First-principles data

Compound	Space group	Case	Method	Remark	Result
orthorhombic TaW	Cmmm, #65	-	PBE	-	electronic density of states near the Fermi level (within about 0.2 eV) 0.758 states/eV per atom; Fermi-surface average of vF 6.265 10⁵ m/s
alpha-MoSi2	I4/mmm	(001) surface, 15.6 Å film	PBE	-	electronic density of states near the Fermi level (within about 0.2 eV) 0.245 states/eV per atom
Fe2CoNi	P4/mmm	(110) surface, 8.1 Å film	PBE	doubtful: the cells may differ in a second way, such as a distortion that only some of them made, so their differences needn't come from the stated change	electronic density of states near the Fermi level (within about 0.2 eV) 0.805 states/eV per atom; spin polarisation of the electronic states near the Fermi level -58.06 %; largest on-site spin moment 2.857 μ_B
omega-phase Ti	-	-	PBE	-	electronic density of states near the Fermi level (within about 0.2 eV) 0.965 states/eV per atom; Fermi-surface average of vF 2.181 10⁵ m/s
Pt2GeSi	-	film with its surfaces parallel to the (100) planes, thickness: approx. 7 Å, indexing: ordered cell, substitution: Ta for outermost Ge	PBEsol	-	electronic density of states near the Fermi level (within about 0.2 eV) 0.432 states/eV per atom
B20 MnSi	P213	(001) surface, 8.9 Å film	PBEsol	-	electronic density of states near the Fermi level (within about 0.2 eV) 0.564 states/eV per atom; spin polarisation of the electronic states near the Fermi level -36.31 %; largest on-site spin moment 2.568 μ_B
orthorhombic Ni2GeSi	Pmc21, #26	-	PBEsol	-	electronic density of states near the Fermi level (within about 0.2 eV) 0.254 states/eV per atom
orthorhombic TaFeP (010) surface	Pnma, #62	5.3 Å slab	LDA	doubtful	electronic density of states near the Fermi level (within about 0.2 eV) 0.905 states/eV per atom
CrB-type ScSi (100) surface	Cmcm, #63	7.9 Å slab	optB88-vdW	-	electronic density of states near the Fermi level (within about 0.2 eV) 0.956 states/eV per atom
Ni	-	film with its surfaces parallel to the (0001) planes, t ≈ 12 Å, outermost Ni atoms replaced with Co	PBEsol	-	electronic density of states near the Fermi level (within about 0.2 eV) 1.468 states/eV per atom; spin polarisation of the electronic states near the Fermi level -77.77 %; largest on-site spin moment 1.741 μ_B
orthorhombic SrCu2O3 (100) surface	Pmmn, #59	4.0 Å slab	PBEsol	-	electronic density of states near the Fermi level (within about 0.2 eV) 0.563 states/eV per atom
WC-type NbN (11-20) surface	-	10.4 Å slab	PBE	-	electronic density of states near the Fermi level (within about 0.2 eV) 0.477 states/eV per atom